| formula | symmetry | method | electron effective mass [electron masses] |
|---|---|---|---|
| AgYSSe | R-3m | r2SCAN | 0.34 |